We ran r2SCAN meta-GGA on elemental tantalum (Ta) in Im-3m (in shear on (112) along [-1-11], other stresses relaxed) (remark: past the first instability in r2SCAN) and found that its relative change in shear-plane spacing at 17.5% shear strain is 0.9 %, its relative change in shear-plane spacing at 19.1% shear strain is 1.0 %, its relative change in shear-plane spacing at 21% shear strain is 1.2 % and its relative change in shear-plane spacing at 24.5% shear strain is 1.5 %.